{"compound": "kutnahorite (CaMnC₂O₆)", "method": "AM05", "largest spin moment on one atom [μB]": 4.141}
{"compound": "VTaO₂Se₂", "space_group": "Cmmm, no. 65", "method": "PBEsol", "largest spin moment on one atom [μB]": 1.381}
{"compound": "In6VGe2O9", "space_group": "I4/mmm", "method": "r2SCAN", "largest spin moment on one atom [μB]": 2.410}
{"compound": "NaMn₅F₁₂", "space_group": "Cmmm, no. 65", "method": "r2SCAN", "largest spin moment on one atom [μB]": 4.610}
{"compound": "Ru₄CoSiP₂", "space_group": "Pbam, no. 55", "method": "PBE", "largest spin moment on one atom [μB]": 0.000}
{"compound": "V₃MoO₆", "space_group": "R3, no. 146", "method": "HSE06", "remark": "doubtful", "largest spin moment on one atom [μB]": 2.200}
{"compound": "La₂V₂O₇", "space_group": "I4₁/a, no. 88", "method": "PBE+U", "largest spin moment on one atom [μB]": 1.050}
{"compound": "LaCo₁₂B₆", "space_group": "R3̄m, no. 166", "observed": "ordered moment = 0.55 μB (for Co, 2 K, 18g site, conical structure, neutron diffraction)", "method": "PBE", "largest spin moment on one atom [μB]": 0.890}
{"compound": "FeAl₂F₉", "space_group": "P3̄m1, no. 164", "method": "PBE", "largest spin moment on one atom [μB]": 4.186}
{"compound": "Ni₄TiGeO₈", "space_group": "F4̄3m, no. 216", "method": "HSE03", "largest spin moment on one atom [μB]": 1.693}
{"compound": "MnFeBr₆", "space_group": "R3, no. 146", "system": "(0001) biaxial strain, ε = +1.2%", "method": "LDA", "largest spin moment on one atom [μB]": 3.776}
{"compound": "Mn₂GaAlO₅", "space_group": "P6₃/mmc, no. 194", "method": "PBE+U", "largest spin moment on one atom [μB]": 4.560}